Simulation summary

When Zr2PdSb3 in P-4m2 is calculated with PBEsol+DMFT, the largest persistent d-electron local moment in the paramagnet is 0.013 μB, the largest equal-time local magnetic moment of any d shell is 0.752 μB and the quasiparticle mass enhancement is 1.007.
We ran PBEsol+DMFT on NiFeP in P4/nmm and found that its largest persistent d-electron local moment in the paramagnet is 0.815 μB, its largest equal-time local magnetic moment of any d shell is 1.861 μB and its quasiparticle mass enhancement is 1.945.
When ScCuCo2C in P4/mmm is calculated with PBEsol+DMFT, the largest persistent d-electron local moment in the paramagnet is 0.262 μB, the largest equal-time local magnetic moment of any d shell is 1.431 μB and the quasiparticle mass enhancement is 1.399.
We ran PBEsol+DMFT on CoMn2Ge in F-43m ((001) in-plane biaxial strain of -1%) and found that its largest persistent d-electron local moment in the paramagnet is 3.323 μB and its largest equal-time local magnetic moment of any d shell is 3.528 μB.